Simulation summary

tetragonal Nb4N3 by r²SCAN => net spin moment 0.00 μ_B/atom
Na2UTeO7 in Imma by r²SCAN => density ρ 5.68 g/cm3, formation energy ΔEcp relative to the most competing phases 24 meV per atom, crystal binding energy relative to isolated atoms 4.93 eV/atom
ScGeTe4 in Cmc2_1 by Boltzmann equation in r2SCAN+rVV10 (remark: without scattering by electrons; metallic, and in good metals electrons carry most of the heat; the lattice part leaves out scattering by electrons, so may be too high) => κL,max/κL,min at 300 K (r2SCAN, BTE) 6.14, vdW-corrected r2SCAN phonon thermal conductivity κph in the direction of poorest heat conduction at 300 K 0.612 W/m·K, lattice thermal conductivity (κxx + κyy + κzz)/3 at 300 K (r2SCAN, BTE) 1.85 W/m·K
BaY2O4 in Pnma by r²SCAN => Debye average elastic wave velocity (vm) 3.69 km/s, maximum speed of sound in any direction 6.73 km/s, lowest elastic wave velocity along any direction 3.13 km/s, acoustic impedance Z (polycrystal) 34.8 MRayl, Cahill's glass limit of the phonon thermal conductivity at 300 K 0.98 W/m·K
CsSmSe4 in P4/nbm by r2SCAN+rVV10 => volume per atom 29.9 Å³ per atom
In2AlAs3 in Imm2 by r2SCAN+rVV10 => density ρ 5.10 g/cm3, formation energy ΔEcp relative to the most competing phases 5 meV per atom, crystal binding energy relative to isolated atoms 3.47 eV/atom
antiperovskite Sc3InN by r²SCAN => phonon-limited resistivity at 300 K along the most conductive direction (r2SCAN) 21.46 μΩ cm
α-Zr2O(PO4)2 in C2/m by HSE06 => highest principal lattice thermal conductivity at 300 K from the Peierls–Boltzmann equation with the HSE06 hybrid functional 8.89 W/m·K
TmSc(BO3)2 in R-3 by HSE06 => density ρ 5.16 g/cm3, formation energy ΔEcp relative to the most competing phases 14 meV per atom
Ca2ZnGe3 in P6_3/mmc by r²SCAN => theoretical energy gap 0.00 eV
Pd5SnAs in P4/mmm by r²SCAN => imaginary part of the interband dielectric function averaged over 800–2500 nm 33.6, average 700–1350 nm optical absorption per particle volume for a small spherical nanoparticle in water 4.8 μm² per μm³, average 400–700 nm optical absorption per particle volume for a small spherical nanoparticle in water 18.3 μm² per μm³
Zr2NiCu in P2_1/m by r2SCAN, from the Fermi surface => ⟨ωp⟩ 2.66 eV
Ag2HgGeSe4 in I-4 by HSE06 => E_form -0.31 eV/atom
In3GaO6 in R-3, (21-31) face by r2SCAN+rVV10 => VBM depth below vacuum 6.21 eV
YAgPb in P-62m, (20-21) surface by r²SCAN => surface energy per unit area 0.96 J/m^2
ScZrSn in P4/nmm by r2SCAN, from the Fermi surface => ⟨ωp⟩ 2.72 eV